First-principles data

At the r2SCAN-D4//ωB97X-D3(BJ) level, gaseous CuF(dmap) (name: (1-dimethylamino-2-propoxo)fluorocopper) (remark: not checked against measurements; the double hybrid and the other functionals disagree) shows an electron affinity at the fixed neutral geometry of 1.10 eV and a VDE of the anion of 2.28 eV.
According to r2SCAN-D4//ωB97X-D3(BJ), gaseous Cu(hfac)(vtms) (name: (hexafluoroacetylacetonato)(vinyltrimethylsilane)copper) (remark: not checked against measurements) has an electron affinity at the fixed neutral geometry of 0.95 eV, an adiabatic electron affinity EA_ad of 1.60 eV and a VDE of the anion of 1.83 eV.
At the r2SCAN-D4//ωB97X-D3(BJ) level, gaseous SnBrI3 (name: bromotriiodotin) (remark: not checked against measurements; probably a little low, as the bonds to iodine come out too short) shows an electron affinity at the fixed neutral geometry of 1.86 eV and a VDE of the anion of 3.15 eV.
According to PBE0-D3(BJ)//ωB97X-D3(BJ), gaseous FeCp (name: (cyclopentadienyl)iron) (remark: not checked against measurements; a ground state's spin is unsure) has an electron affinity at the fixed neutral geometry of 0.55 eV and an adiabatic electron affinity EA_ad of 0.64 eV.
At the r2SCAN-D4//ωB97X-D3(BJ) level, gaseous SbCl2I (name: dichloroiodoantimony) (remark: not checked against measurements; probably a little low, as the bonds to iodine come out too short) shows an electron affinity at the fixed neutral geometry of 0.71 eV and a VDE of the anion of 3.47 eV.
At the ωB97M-V//ωB97X-D3(BJ) level, gaseous ReO2 (name: rhenium dioxide) (remark: not checked against measurements) shows an electron affinity at the fixed neutral geometry of 2.59 eV, an adiabatic electron affinity EA_ad of 2.61 eV and a VDE of the anion of 2.67 eV.
At the ωB97M-V//ωB97X-D3(BJ) level, gaseous HfS (name: hafnium monosulfide) (remark: not checked against measurements; includes a large, rough spin-orbit shift) shows an electron affinity at the fixed neutral geometry of 1.04 eV, an adiabatic electron affinity EA_ad of 1.14 eV and a VDE of the anion of 1.30 eV.
According to B2GP-PLYP-D3(BJ)//ωB97X-D3(BJ), gaseous C6F12O (name: perfluoro(2-methyl-3-pentanone)) (remark: not checked against measurements) has an electron affinity at the fixed neutral geometry of 0.92 eV and a VDE of the anion of 2.30 eV.
According to PBE0-D3(BJ)//ωB97X-D3(BJ), gaseous GeBrI (name: bromoiodogermylene) (remark: not checked against measurements; probably a little low, as the bonds to iodine come out too short) has an electron affinity at the fixed neutral geometry of 1.52 eV and a VDE of the anion of 1.89 eV.
At the CCSD(T)//ωB97X-D3(BJ) level, gaseous Ru(OH) (name: hydroxoruthenium) (remark: not checked against measurements; not a one-electron transition, so may not be a spectrum's first strong band) shows an electron affinity at the fixed neutral geometry of 1.13 eV.
At the ωB97M-V//ωB97X-D3(BJ) level, gaseous MnH(CO)2 (name: dicarbonylhydridomanganese) (remark: not checked against measurements; a ground state's spin is unsure; spin-contaminated) shows an electron affinity at the fixed neutral geometry of 0.87 eV and an adiabatic electron affinity EA_ad of 1.24 eV.
According to PBE0-D3(BJ)//ωB97X-D3(BJ), gaseous Mo(NtBu)2H (name: bis(tert-butylimido)hydridomolybdenum) (remark: not checked against measurements; lacks the spin-orbit correction) has an electron affinity at the fixed neutral geometry of 0.75 eV.